Calculated properties

DD-PBE0 gives N occupying the oxygen site in a-InGaZnO4 (at an O site originally bonded to Ga at 1.85 Å, Ga at 1.86 Å, Zn at 2.11 Å) (remark: a learned potential made the glass; not checked against measurements, and a related check on crystals missed; a single hole may be bound too weakly; one site in one model) a (0/-) CTL below the CBM of 1.23 eV and a (0/-) CTL above the VBM of 2.10 eV.